{"compound": "kalsilite (KAlSiO4)", "space_group": "P63, no. 173", "method": "PBEsol", "CBM effective mass [mₑ]": 0.48}
{"compound": "ordered W0.5Mo0.5Se2", "system": "2D sheet, -1.6% in-plane biaxial strain", "method": "optB86b-vdW", "remark": "doubtful", "CBM effective mass [mₑ]": 0.68}
{"compound": "BeCd2ZnSe4", "space_group": "Pm", "system": "-0.75% biaxial strain in the (100) plane", "method": "mBJ", "CBM effective mass [mₑ]": 0.20}
{"compound": "orthorhombic MgSiN2", "space_group": "Pna21", "method": "PBEsol", "CBM effective mass [mₑ]": 0.36}
{"compound": "ordered W0.5Mo0.5O3", "space_group": "Pmn21, no. 31", "system": "biaxially strained by -1% in the (010) plane", "method": "rev-vdW-DF2", "CBM effective mass [mₑ]": 0.67}
{"compound": "zirconium dioxide (ZrO2)", "space_group": "Pca21, no. 29", "system": "biaxially strained by +1% in the (001) plane, cell otherwise fixed", "method": "PBE", "remark": "doubtful", "CBM effective mass [mₑ]": 2.00}
{"compound": "ordered Mg0.2Cd0.8Te", "space_group": "I-4m2, no. 119", "method": "PBEsol", "CBM effective mass [mₑ]": 0.08}
{"compound": "Ca3SiS", "space_group": "P3m1, no. 156", "method": "PBEsol", "CBM effective mass [mₑ]": 0.43}
{"compound": "AgCuCl2", "space_group": "P3m1, no. 156", "system": "biaxially strained by +3.6% in the (0001) plane, cell otherwise fixed", "method": "PBE", "remark": "doubtful: the gap is so narrow that the bands may be inverted", "CBM effective mass [mₑ]": 0.21}
{"compound": "ordered In0.75Ga0.25Se", "space_group": "P3m1, no. 156", "system": "uniaxial [0001] strain of -1%", "method": "PBE+D3(BJ)", "remark": "doubtful: the gap is so narrow that the bands may be inverted", "CBM effective mass [mₑ]": 0.06}
{"compound": "HfSiC2", "space_group": "R3m, no. 160", "method": "r²SCAN", "remark": "doubtful", "CBM effective mass [mₑ]": 0.64}
{"compound": "NaSrIn3P4", "space_group": "P-43m, no. 215", "method": "r2SCAN+D3(BJ)", "CBM effective mass [mₑ]": 0.09}